DFT results

When Cu1 P1 Se3 (P42/mnm, No. 136) is calculated with r2SCAN+SOC, the hole-band spin splitting is 0.00 meV, the k-linear spin-splitting coefficient of the valence band is 0.00 eV Å, the spin-orbit-induced spin splitting in the conduction band is 0.00 meV and the conduction-band spin-splitting coefficient α is 0.00 eV Å.

We ran r2SCAN+SOC on C6H18Cl2N2O4 (P1, No. 1) and found that its hole-band spin splitting is 22 meV and its spin-orbit-induced spin splitting in the conduction band is 0.00 meV.

When Al1 Ga1 S3 (Pnma, No. 62) is calculated with r2SCAN+SOC, the hole-band spin splitting is 0.00 meV, the k-linear spin-splitting coefficient of the valence band is 0.00 eV Å, the spin-orbit-induced spin splitting in the conduction band is 0.00 meV and the conduction-band spin-splitting coefficient α is 0.00 eV Å.

When BSe (boron monoselenide) (R-3m, No. 166) is calculated with r2SCAN+SOC, the hole-band spin splitting is 0.00 meV, the k-linear spin-splitting coefficient of the valence band is 0.00 eV Å, the spin-orbit-induced spin splitting in the conduction band is 0.00 meV and the conduction-band spin-splitting coefficient α is 0.00 eV Å.

We ran r2SCAN+SOC on Cu1 Sb1 Se3 Sr1 (P21/m, No. 11) and found that its hole-band spin splitting is 0.00 meV, its k-linear spin-splitting coefficient of the valence band is 0.00 eV Å, its spin-orbit-induced spin splitting in the conduction band is 0.00 meV and its conduction-band spin-splitting coefficient α is 0.00 eV Å.

We ran r2SCAN+SOC on CsMgCoH6 (P312) and found that its hole-band spin splitting is 97 meV, its spin-orbit-induced spin splitting in the conduction band is 3 meV and its conduction-band spin-splitting coefficient α is 0.10 eV Å.

When H5 Pd1 Rb3 (P4/mbm, No. 127) is calculated with r2SCAN+SOC, the hole-band spin splitting is 0.00 meV, the k-linear spin-splitting coefficient of the valence band is 0.00 eV Å, the spin-orbit-induced spin splitting in the conduction band is 0.00 meV and the conduction-band spin-splitting coefficient α is 0.00 eV Å.

When Cd2 Mg1 P2 (P-3m1, No. 164) is calculated with r2SCAN+SOC, the hole-band spin splitting is 0.00 meV, the k-linear spin-splitting coefficient of the valence band is 0.00 eV Å, the spin-orbit-induced spin splitting in the conduction band is 0.00 meV and the conduction-band spin-splitting coefficient α is 0.00 eV Å.

We ran r2SCAN+SOC on C2H4Cl2 (Pnma) and found that its hole-band spin splitting is 0.00 meV, its k-linear spin-splitting coefficient of the valence band is 0.00 eV Å, its spin-orbit-induced spin splitting in the conduction band is 0.00 meV and its conduction-band spin-splitting coefficient α is 0.00 eV Å.

When K2 S2 Se1 (Cmc21, No. 36) is calculated with r2SCAN+SOC, the hole-band spin splitting is 1 meV, the spin-orbit-induced spin splitting in the conduction band is 0.00 meV and the conduction-band spin-splitting coefficient α is 0.20 eV Å.

When Al1 Ga1 Se5 Sr2 (Cmc21, No. 36) is calculated with r2SCAN+SOC, the hole-band spin splitting is 0.00 meV, the spin-orbit-induced spin splitting in the conduction band is 0.00 meV and the conduction-band spin-splitting coefficient α is 0.20 eV Å.

We ran r2SCAN+SOC on Na8As2S (C2/m) and found that its hole-band spin splitting is 0.00 meV, its k-linear spin-splitting coefficient of the valence band is 0.00 eV Å, its spin-orbit-induced spin splitting in the conduction band is 0.00 meV and its conduction-band spin-splitting coefficient α is 0.00 eV Å.

We ran r2SCAN+SOC on K1 Rb1 S1 Si1 Te2 (C2/m, No. 12) and found that its hole-band spin splitting is 0.00 meV, its k-linear spin-splitting coefficient of the valence band is 0.00 eV Å, its spin-orbit-induced spin splitting in the conduction band is 0.00 meV and its conduction-band spin-splitting coefficient α is 0.00 eV Å.

When Ca1 Cl5 Cs2 Na1 (Cmc21, No. 36) is calculated with r2SCAN+SOC, the hole-band spin splitting is 0.00 meV and the spin-orbit-induced spin splitting in the conduction band is 0.00 meV.

We ran r2SCAN+SOC on Sn2OF5 (C2/m) and found that its hole-band spin splitting is 0.00 meV, its k-linear spin-splitting coefficient of the valence band is 0.00 eV Å, its spin-orbit-induced spin splitting in the conduction band is 0.00 meV and its conduction-band spin-splitting coefficient α is 0.00 eV Å.

We ran r2SCAN+SOC on Ca2YNbO6 (P21/c) and found that its hole-band spin splitting is 0.00 meV, its k-linear spin-splitting coefficient of the valence band is 0.00 eV Å, its spin-orbit-induced spin splitting in the conduction band is 0.00 meV and its conduction-band spin-splitting coefficient α is 0.00 eV Å.